Computed values

With PBEsol ΔSCF on HSE06 geometries, we obtain for a Hf atom (bonded to 6 O at 2.00 to 2.20 Å; 2.5 Å from the defect's centre; 4.9 Å into the amorphous HfO2 from the interface) at an O vacancy (charge +2; 3.3 Å into the amorphous HfO2 from the interface) in a stack of a-HfO₂/a-InGaZnO₄ stack (remark: atoms' shifts narrowly missed their lab check; one small model of the interface; the frozen core made Hf's shifts 21% too large in test molecules) a Hf 4f XPS peak shift toward higher binding energy from the average position inside the amorphous HfO₂ before the defect is introduced of 0.30 eV, an initial-state term of the Hf 4f XPS chemical shift, measured from the mean peak position within the amorphous HfO₂ layer of the model without the defect of 0.28 eV and a final-state shift ΔE_FS(Hf 4f) vs. the mean line inside a-HfO₂ without the defect of 0.02 eV.
Calculations on a N_O-Si_La pair in hexagonal La₂O₃ [P3̄m1] (charge +3, spin 1/2, on the O site with 4 La at a mean 2.39 Å, about C1 symmetry, nucleus: O with 5 La at 2.41 to 2.99 Å, 3.13 Å from the atom with the most spin) with r2SCAN on HSE06 geometries (remark: in a test radical the isotropic part was over 25% off the all-electron value) yield an isotropic ¹⁷O hyperfine constant A_iso of -8.16 MHz and an axial component of the ¹⁷O hyperfine tensor, (A∥ − A_iso)/2 of -5.26 MHz.